Simulation summary

Task: estimate the rev-vdW-DF2 with HSE06 band edges result for Fe on Zr's site in monoclinic ZrO2 in P21/c (with the pure elements as reservoirs) (remark: not checked against measurements).
Answer: defect formation energy with E_F halfway between the VBM and CBM 7.42 eV and ground-state defect charge for E_F − E_V = E_g/2 -1 e

Q: What does rev-vdW-DF2 with HSE06 band edges give for a Si atom occupying an Y lattice site in YAl3N4 in Cm (ordered alloy, chemical potentials referenced to the elemental phases) (remark: not checked against measurements)?
A: The defect formation energy with E_F halfway between the VBM and CBM is -1.51 eV and the ground-state defect charge for E_F − E_V = E_g/2 is 1 e.

Task: estimate the rev-vdW-DF2 with HSE06 band edges result for interstitial Li in diamond-cubic Ge in Fd-3m (Δμ_i = 0 for all elements, relative to the elemental phases) (remark: an unsure finite-size correction; a lower state may be missing; not checked against measurements).
Answer: defect formation energy with E_F halfway between the VBM and CBM 0.03 eV and ground-state defect charge for E_F − E_V = E_g/2 1 e

Q: What does rev-vdW-DF2 with HSE06 band edges give for interstitial Ru in ordered Sc0.125Al0.875N in Cm (ordered alloy, chemical potentials referenced to the elemental phases) (remark: a lower state may be missing; an unsure finite-size correction; not checked against measurements)?
A: The defect formation energy with E_F halfway between the VBM and CBM is 6.34 eV and the ground-state defect charge for E_F − E_V = E_g/2 is 2 e.

Task: estimate the DFT-HSE06 result for interstitial Co in cubic BAs (Δμ_i = 0 for all elements, relative to the elemental phases) (remark: a lower state may be missing; a hybrid suits this metal reservoir poorly; not checked against measurements).
Answer: defect formation energy with E_F halfway between the VBM and CBM 2.70 eV, ground-state defect charge for E_F − E_V = E_g/2 1 e, formation energy at the VBM for charge state +1 1.79 eV and formation energy at the VBM for charge state 0 2.99 eV

Q: What does rev-vdW-DF2 with HSE06 band edges give for an Y atom occupying a Sb lattice site in rhombohedral Sb2Te3 (Δμ_i = 0 for all elements, relative to the elemental phases) (remark: an unsure finite-size correction; not checked against measurements)?
A: The defect formation energy with E_F halfway between the VBM and CBM is -3.10 eV and the ground-state defect charge for E_F − E_V = E_g/2 is 0.00 e.

Task: estimate the r²SCAN+rVV10 with HSE06 band edges result for a Mg atom occupying a Mo lattice site in 2H-MoS2 in P6_3/mmc (Δμ_i = 0 for all elements, relative to the elemental phases) (remark: not checked against measurements).
Answer: defect formation energy with E_F halfway between the VBM and CBM 3.09 eV and ground-state defect charge for E_F − E_V = E_g/2 -1 e

Task: estimate the rev-vdW-DF2 with HSE06 band edges result for a F atom occupying an O lattice site in ceria (CeO2) (Δμ_i = 0 for all elements, relative to the elemental phases) (remark: not checked against measurements).
Answer: defect formation energy with E_F halfway between the VBM and CBM -1.80 eV and ground-state defect charge for E_F − E_V = E_g/2 1 e

Q: What does DFT-HSE06 give for an In atom occupying a Cd lattice site in wurtzite CdSe (Δμ_i = 0 for all elements, relative to the elemental phases) (remark: not checked against measurements)?
A: The defect formation energy with E_F halfway between the VBM and CBM is -0.27 eV, the ground-state defect charge for E_F − E_V = E_g/2 is 1 e and the formation energy at the VBM for charge state +1 is -1.06 eV.

Q: What does r²SCAN with HSE06 band edges give for a Cl atom occupying an O lattice site in normal spinel MgAl2O4 (Δμ_i = 0 for all elements, relative to the elemental phases) (remark: not converged with the cell's size; not checked against measurements)?
A: The defect formation energy with E_F halfway between the VBM and CBM is 4.02 eV and the ground-state defect charge for E_F − E_V = E_g/2 is 1 e.

Task: estimate the DFT-HSE06 result for a H atom occupying an O lattice site in bromellite (BeO) (Δμ_i = 0 for all elements, relative to the elemental phases) (remark: not checked against measurements).
Answer: defect formation energy with E_F halfway between the VBM and CBM 6.55 eV, ground-state defect charge for E_F − E_V = E_g/2 1 e, formation energy at the VBM for charge state +1 1.77 eV and formation energy at the VBM for charge state -1 15.91 eV

Task: estimate the DFT-HSE06 result for an Au atom occupying an In lattice site in cubic InAs in F-43m (Δμ_i = 0 for all elements, relative to the elemental phases) (remark: not checked against measurements).
Answer: defect formation energy with E_F halfway between the VBM and CBM 2.17 eV, ground-state defect charge for E_F − E_V = E_g/2 0.00 e, formation energy at the VBM for charge state 0 2.17 eV and formation energy at the VBM for charge state -1 2.55 eV

Q: What does DFT-HSE06 give for interstitial Al in β-MoSi2 (Δμ_i = 0 for all elements, relative to the elemental phases) (remark: an unsure finite-size correction; a lower state may be missing; the guest may have taken a host atom's site; not checked against measurements)?
A: The defect formation energy with E_F halfway between the VBM and CBM is 6.98 eV, the ground-state defect charge for E_F − E_V = E_g/2 is 1 e, the formation energy at the VBM for charge state +3 is 6.23 eV, the formation energy at the VBM for charge state +2 is 6.45 eV and the formation energy at the VBM for charge state +1 is 6.71 eV.

Task: estimate the r²SCAN with HSE06 band edges result for interstitial Al in tetragonal PbTiO3 (Δμ_i = 0 for all elements, relative to the elemental phases) (remark: a lower state may be missing; not checked against measurements).
Answer: defect formation energy with E_F halfway between the VBM and CBM -2.14 eV and ground-state defect charge for E_F − E_V = E_g/2 3 e

Task: estimate the rev-vdW-DF2 with HSE06 band edges result for a Ru atom occupying a Ga lattice site in wurtzite GaN (Δμ_i = 0 for all elements, relative to the elemental phases) (remark: not checked against measurements).
Answer: defect formation energy with E_F halfway between the VBM and CBM 3.89 eV and ground-state defect charge for E_F − E_V = E_g/2 1 e

Q: What does DFT-HSE06 give for a C atom occupying an O lattice site in beta-Ga2O3 in C2/m (4i Wyckoff site, 3 Ga neighbours, mean distance 1.87 Å, chemical potentials set to the elemental phases) (remark: not checked against measurements)?
A: The defect formation energy with E_F halfway between the VBM and CBM is 6.70 eV, the ground-state defect charge for E_F − E_V = E_g/2 is 0.00 e, the formation energy at the VBM for charge state +4 is -1.24 eV, the formation energy at the VBM for charge state +2 is 2.65 eV, the formation energy at the VBM for charge state 0 is 6.70 eV and the formation energy at the VBM for charge state -1 is 10.42 eV.